With r²SCAN, we obtain for HfBi₂ (I4/mcm, #140) a density of 12.56 g/cc, an E_hull (compound itself excluded from the hull) of -5 meV atom⁻¹, an E_coh of 3.81 eV/atom and a Fermi-level density of states of 0.26 per eV per atom.
Calculations on YRhB2 (Pnma) with r²SCAN yield a density of 7.06 g/cc, an E_hull (compound itself excluded from the hull) of -31 meV atom⁻¹, an E_coh of 6.26 eV/atom and a Fermi-level density of states of 0.09 per eV per atom.
Calculations on Mg₂MnGa₃ (Cmcm, #63) with r²SCAN yield a density of 5.11 g/cc, an E_hull (compound itself excluded from the hull) of -10 meV atom⁻¹, an E_coh of 2.73 eV/atom and a Fermi-level density of states of 0.32 per eV per atom.
With r²SCAN, we obtain for Ba3Sr2Ge3 (I-42m) a density of 4.65 g/cc, an E_hull (compound itself excluded from the hull) of 43 meV atom⁻¹, an E_coh of 3.30 eV/atom and a Fermi-level density of states of 0.30 per eV per atom.
Measurements on CaI2 (P-3m1) find a density of 3.956 g/cm³ and a cohesive energy of 3.18 eV per atom (heats of formation). Calculations on CdI2-type CaI₂ (P3̄m1, #164) with r²SCAN yield a density of 3.81 g/cc, an E_hull (compound itself excluded from the hull) of -728 meV atom⁻¹ and an E_coh of 3.40 eV/atom.
With r2SCAN+rVV10, we obtain for KPH2S4 (Fdd2) a density of 1.89 g/cc and an E_coh of 3.22 eV/atom.
Calculations on MgGa₂ (P6₃/mmc, #194) with r²SCAN yield a density of 4.94 g/cc, an E_hull (compound itself excluded from the hull) of -4 meV atom⁻¹, an E_coh of 2.61 eV/atom and a Fermi-level density of states of 0.23 per eV per atom.
In experiments on BN (R3m), the density is 2.25 g/cm³ (rhombohedral). Calculations on r-BN with r2SCAN+D4 yield a density of 2.32 g/cc and an E_hull (compound itself excluded from the hull) of -1248 meV atom⁻¹.
Calculations on GePN3 (Cc) with r²SCAN yield a density of 4.03 g/cc and an E_coh of 4.60 eV/atom.
Calculations on Ba3Br5F (Amm2) with r2SCAN+rVV10 yield a density of 5.08 g/cc, an E_hull (compound itself excluded from the hull) of 44 meV atom⁻¹ and an E_coh of 4.48 eV/atom.
With rev-vdW-DF2, we obtain for Sb₂TeSe₂ (P3m1, #156) a density of 5.93 g/cc and an E_hull (compound itself excluded from the hull) of 9 meV atom⁻¹.
With r²SCAN, we obtain for V₃SbS₆ (Cm, #8) a density of 4.09 g/cc, an E_hull (compound itself excluded from the hull) of 120 meV atom⁻¹ and an E_coh of 4.32 eV/atom.
Calculations on Mg2RhH2 (I4/mmm) with r²SCAN yield a density of 4.61 g/cc, an E_coh of 2.84 eV/atom and a Fermi-level density of states of 0.291 per eV per atom.
Calculations on ThBiSb (P4/nmm, #129) with r2SCAN+rVV10 yield a density of 10.14 g/cc, an E_coh of 4.74 eV/atom and a Fermi-level density of states of 0.318 per eV per atom.
With r²SCAN, we obtain for K₂Bi₇ (P3̄m1, #164) a density of 7.78 g/cc, an E_hull (compound itself excluded from the hull) of 62 meV atom⁻¹, an E_coh of 2.14 eV/atom and a Fermi-level density of states of 0.41 per eV per atom.
With r²SCAN, we obtain for KBaAlF₆ (P3m1, #156) a density of 4.32 g/cc, an E_hull (compound itself excluded from the hull) of -12 meV atom⁻¹ and an E_coh of 5.18 eV/atom.